melt-quenched amorphous InGaZnO4 (quench rate 270 K/ps), O atom (bonded to 1 In, 1 Ga and 1 Zn; 3.03 Å from the defect) at an O vacancy holding one H (charge +1; as H on metal; the missing O was bonded to 2 In and 2 Zn; nearest metals Zn at 1.8 Å, Zn at 1.8 Å, In at 2.6 Å, In at 2.7 Å and Ga at 2.8 Å) / r2SCAN (remark: not checked against measurements; a learned potential made the glass; without the cell's charged background, about 0.2 eV higher per unit of positive charge; with the core hole its sign may differ) / initial-state contribution to the O 1s binding energy shift from the average over O atoms in the defect-free film: 0.26 eV / defect-induced initial-state shift in the O 1s binding energy of the same atom: 0.21 eV